Calculated properties

Crystal & System & Method & Remark & Result \\
\hline
gaseous SOF3 & name: trifluorooxosulfur & G0W0@ωB97X-D3(BJ)//ωB97X-D3(BJ) & not checked against measurements & binding energy of occupied level 13 counted down from the HOMO, degenerate levels counted once 20.9 eV; binding energy of occupied level 14 counted down from the HOMO, degenerate levels counted once 24.2 eV; binding energy of occupied level 15 counted down from the HOMO, degenerate levels counted once 24.8 eV; binding energy of occupied level 16 counted down from the HOMO, degenerate levels counted once 34.4 eV; binding energy of occupied level 17 counted down from the HOMO, degenerate levels counted once 38.2 eV; binding energy of occupied level 18 counted down from the HOMO, degenerate levels counted once 38.6 eV \\
gaseous AlH(nPr) & name: hydrido(propyl)aluminium & G0W0@ωB97X-D3(BJ)//ωB97X-D3(BJ) & not checked against measurements & binding energy of occupied level 13 counted down from the HOMO, degenerate levels counted once 22.0 eV; binding energy of occupied level 14 counted down from the HOMO, degenerate levels counted once 24.9 eV \\
gaseous TiF4(NHMe2) & name: (dimethylamine)tetrafluorotitanium & G0W0@ωB97X-D3(BJ)//ωB97X-D3(BJ) & not checked against measurements & binding energy of occupied level 13 counted down from the HOMO, degenerate levels counted once 18.2 eV; binding energy of occupied level 14 counted down from the HOMO, degenerate levels counted once 22.2 eV; binding energy of occupied level 15 counted down from the HOMO, degenerate levels counted once 24.0 eV; binding energy of occupied level 16 counted down from the HOMO, degenerate levels counted once 29.7 eV; binding energy of occupied level 17 counted down from the HOMO, degenerate levels counted once 35.4 eV; binding energy of occupied level 18 counted down from the HOMO, degenerate levels counted once 36.0 eV \\
gaseous Cu(nacnac)(PF3) & name: (N,N'-dimethyl-2,4-pentanediiminato)(trifluorophosphine)copper & G0W0@ωB97X-D3(BJ)//ωB97X-D3(BJ) & not checked against measurements & binding energy of occupied level 13 counted down from the HOMO, degenerate levels counted once 13.6 eV; binding energy of occupied level 14 counted down from the HOMO, degenerate levels counted once 13.7 eV; binding energy of occupied level 15 counted down from the HOMO, degenerate levels counted once 13.8 eV; binding energy of occupied level 16 counted down from the HOMO, degenerate levels counted once 14.3 eV; binding energy of occupied level 17 counted down from the HOMO, degenerate levels counted once 14.6 eV; binding energy of occupied level 18 counted down from the HOMO, degenerate levels counted once 15.2 eV \\
gaseous RuH2Cl & name: chlorodihydridoruthenium & G0W0@ωB97X-D3(BJ)//ωB97X-D3(BJ) & not checked against measurements; a species has a lower, rearranged form & binding energy of occupied level 13 counted down from the HOMO, degenerate levels counted once 13.0 eV; binding energy of occupied level 14 counted down from the HOMO, degenerate levels counted once 24.1 eV \\
gaseous Mo(iPrCp)2 & name: bis(isopropylcyclopentadienyl)molybdenum & G0W0@ωB97X-D3(BJ)//ωB97X-D3(BJ) & not checked against measurements & binding energy of occupied level 13 counted down from the HOMO, degenerate levels counted once 12.3 eV; binding energy of occupied level 14 counted down from the HOMO, degenerate levels counted once 12.9 eV; binding energy of occupied level 15 counted down from the HOMO, degenerate levels counted once 13.3 eV; binding energy of occupied level 16 counted down from the HOMO, degenerate levels counted once 13.5 eV; binding energy of occupied level 17 counted down from the HOMO, degenerate levels counted once 13.6 eV; binding energy of occupied level 18 counted down from the HOMO, degenerate levels counted once 14.2 eV \\
gaseous ZrCl2(NEt2) & name: dichloro(diethylamido)zirconium & G0W0@ωB97X-D3(BJ)//ωB97X-D3(BJ) & not checked against measurements & binding energy of occupied level 13 counted down from the HOMO, degenerate levels counted once 14.8 eV; binding energy of occupied level 14 counted down from the HOMO, degenerate levels counted once 16.2 eV; binding energy of occupied level 15 counted down from the HOMO, degenerate levels counted once 16.6 eV; binding energy of occupied level 16 counted down from the HOMO, degenerate levels counted once 19.5 eV; binding energy of occupied level 17 counted down from the HOMO, degenerate levels counted once 21.1 eV; binding energy of occupied level 18 counted down from the HOMO, degenerate levels counted once 23.3 eV \\
gaseous MoCpH(CO)2 & name: dicarbonyl(cyclopentadienyl)hydridomolybdenum & G0W0@ωB97X-D3(BJ)//ωB97X-D3(BJ) & not checked against measurements; a ground state's spin is unsure & binding energy of occupied level 13 counted down from the HOMO, degenerate levels counted once 18.0 eV; binding energy of occupied level 14 counted down from the HOMO, degenerate levels counted once 18.1 eV; binding energy of occupied level 15 counted down from the HOMO, degenerate levels counted once 18.5 eV; binding energy of occupied level 16 counted down from the HOMO, degenerate levels counted once 23.0 eV; binding energy of occupied level 17 counted down from the HOMO, degenerate levels counted once 27.4 eV; binding energy of occupied level 18 counted down from the HOMO, degenerate levels counted once 33.6 eV \\
gaseous SiMe2(NCO) & name: (isocyanato)dimethylsilicon & G0W0@ωB97X-D3(BJ)//ωB97X-D3(BJ) & not checked against measurements & binding energy of occupied level 13 counted down from the HOMO, degenerate levels counted once 19.4 eV; binding energy of occupied level 14 counted down from the HOMO, degenerate levels counted once 22.6 eV; binding energy of occupied level 15 counted down from the HOMO, degenerate levels counted once 23.3 eV; binding energy of occupied level 16 counted down from the HOMO, degenerate levels counted once 28.9 eV; binding energy of occupied level 17 counted down from the HOMO, degenerate levels counted once 33.7 eV \\
gaseous SeO2(OH) & name: hydroxodioxoselenium & G0W0@ωB97X-D3(BJ)//ωB97X-D3(BJ) & not checked against measurements & binding energy of occupied level 13 counted down from the HOMO, degenerate levels counted once 16.5 eV; binding energy of occupied level 14 counted down from the HOMO, degenerate levels counted once 18.3 eV; binding energy of occupied level 15 counted down from the HOMO, degenerate levels counted once 21.6 eV; binding energy of occupied level 16 counted down from the HOMO, degenerate levels counted once 22.2 eV; binding energy of occupied level 17 counted down from the HOMO, degenerate levels counted once 30.1 eV; binding energy of occupied level 18 counted down from the HOMO, degenerate levels counted once 30.9 eV \\
gaseous Mo(tBu)F5 & name: (tert-butyl)pentafluoromolybdenum & G0W0@ωB97X-D3(BJ)//ωB97X-D3(BJ) & not checked against measurements & binding energy of occupied level 13 counted down from the HOMO, degenerate levels counted once 17.0 eV; binding energy of occupied level 14 counted down from the HOMO, degenerate levels counted once 17.2 eV; binding energy of occupied level 15 counted down from the HOMO, degenerate levels counted once 17.8 eV; binding energy of occupied level 16 counted down from the HOMO, degenerate levels counted once 19.0 eV; binding energy of occupied level 17 counted down from the HOMO, degenerate levels counted once 23.1 eV; binding energy of occupied level 18 counted down from the HOMO, degenerate levels counted once 26.2 eV \\
gaseous CoBr(CO)2 & name: bromodicarbonylcobalt & G0W0@ωB97X-D3(BJ)//ωB97X-D3(BJ) & not checked against measurements & binding energy of occupied level 13 counted down from the HOMO, degenerate levels counted once 15.8 eV; binding energy of occupied level 14 counted down from the HOMO, degenerate levels counted once 16.2 eV; binding energy of occupied level 15 counted down from the HOMO, degenerate levels counted once 17.2 eV; binding energy of occupied level 16 counted down from the HOMO, degenerate levels counted once 17.3 eV; binding energy of occupied level 17 counted down from the HOMO, degenerate levels counted once 20.2 eV; binding energy of occupied level 18 counted down from the HOMO, degenerate levels counted once 22.5 eV \\
gaseous RuMeF & name: fluoro(methyl)ruthenium & G0W0@ωB97X-D3(BJ)//ωB97X-D3(BJ) & not checked against measurements & binding energy of occupied level 13 counted down from the HOMO, degenerate levels counted once 14.7 eV; binding energy of occupied level 14 counted down from the HOMO, degenerate levels counted once 15.3 eV; binding energy of occupied level 15 counted down from the HOMO, degenerate levels counted once 21.8 eV; binding energy of occupied level 16 counted down from the HOMO, degenerate levels counted once 34.3 eV \\
gaseous RuCl2(CO)2 & name: dicarbonyldichlororuthenium & G0W0@ωB97X-D3(BJ)//ωB97X-D3(BJ) & not checked against measurements & binding energy of occupied level 13 counted down from the HOMO, degenerate levels counted once 24.2 eV; binding energy of occupied level 14 counted down from the HOMO, degenerate levels counted once 36.1 eV \\
gaseous dmbd & name: 2,3-dimethyl-1,3-butadiene & G0W0@ωB97X-D3(BJ)//ωB97X-D3(BJ) & not checked against measurements & binding energy of occupied level 13 counted down from the HOMO, degenerate levels counted once 21.9 eV; binding energy of occupied level 14 counted down from the HOMO, degenerate levels counted once 22.6 eV; binding energy of occupied level 15 counted down from the HOMO, degenerate levels counted once 24.1 eV; binding energy of occupied level 16 counted down from the HOMO, degenerate levels counted once 26.0 eV \\
gaseous YCl3(NHMe2) & name: trichloro(dimethylamine)yttrium & G0W0@ωB97X-D3(BJ)//ωB97X-D3(BJ) & not checked against measurements & binding energy of occupied level 13 counted down from the HOMO, degenerate levels counted once 23.7 eV; binding energy of occupied level 14 counted down from the HOMO, degenerate levels counted once 24.4 eV; binding energy of occupied level 15 counted down from the HOMO, degenerate levels counted once 30.1 eV; binding energy of occupied level 16 counted down from the HOMO, degenerate levels counted once 33.0 eV \\